First-principles data

Q: What does r²SCAN give for a neutral Al-on-Ir antisite in CsCl-type IrAl (64-atom cell) (remark: doubtful)?
A: The D(E) averaged from about 0.4 eV below to about 0.4 eV above E_F is 0.227 states/eV per atom.

Task: estimate the PET-MAD-S 1.6 (machine-learned potential) result for Cd4Te3Se (space group P-43m, No. 215).
Answer: volume per atom 33.6 A^3/atom

Experiment gives Fe (α (bcc), Im-3m) a mean surface energy of 2.2 J/m².
Q: What does LDA give for the (111) surface of bcc Fe (space group Im-3m) (5.6 Å film) (remark: doubtful: it includes the strain energy of another functional's geometry)?
A: The surface energy σ is 3.52 J m⁻².

Task: estimate the PBE result for a neutral Mg-on-Al antisite in MgIrAl2 (space group Fm-3m, No. 225) (32-atom cell) (remark: doubtful).
Answer: D(E) averaged from about 0.4 eV below to about 0.4 eV above E_F 0.263 states/eV per atom

Q: What does LAK give for the (110) surface of rock-salt MgSe (space group Fm-3m) (7.8 Å film)?
A: The electron affinity χ is 3.51 eV.

Q: What does PBE give for a (11-20) slab of Si2GeSn (space group P3m1, No. 156) (6.1 Å film, hydrogen-capped) (remark: doubtful: it includes the strain energy of another functional's geometry)?
A: The surface formation energy with respect to the bulk and H2 molecules is 0.112 J m⁻².

Q: What does MACE-MPA-0 (machine-learned potential) give for neutral H in an interstitial position in GeSi11 (space group C2, No. 5) (36-atom cell, Si-rich)?
A: The defect formation energy is 1.09 eV.

Q: What does PET-MAD-S 1.6+D3(BJ) (machine-learned potential) give for Sb4SeS3I4 (space group Pm)?
A: The polycrystalline shear modulus in the Voigt-Reuss-Hill approximation is 11.21 GPa, the Hill-averaged Young's modulus is 28.54 GPa, the highest Γ-point phonon frequency of the simulation cell is 320.7 cm-1, the mixing energy relative to SbSeI and SbSI in the Pnma structure is 1.995 meV per atom and the Voigt-Reuss-Hill Poisson ratio ν_VRH is 0.274.

Q: What does r2SCAN+rVV10 give for a Bi-for-Sn substitution in rock-salt SnTe (1 in 16)?
A: The calculated energy gap between occupied and unoccupied states is 0.000 eV.

Task: estimate the PET-OMAD-S (machine-learned potential) result for the (11-20) surface of Au2Ge2Te5 (space group P-3m1) (8.4 Å film).
Answer: surface energy σ 0.43 J m⁻²

Task: estimate the PBE0 result for Hf2ZrPtS8 (space group P-1, No. 2) (remark: doubtful: it includes the strain energy of another functional's geometry).
Answer: mixing energy relative to HfPtS4 and HfZrS4 in the C2/m structure 36.68 meV per atom

Task: estimate the SCAN result for La6Ag2SiGeS14 (space group P3, No. 143).
Answer: hole eff. mass (directional harmonic avg.) 1.193 m0 and mixing energy relative to La3AgSiS7 and La3AgGeS7 in the P63 structure 0.293 meV per atom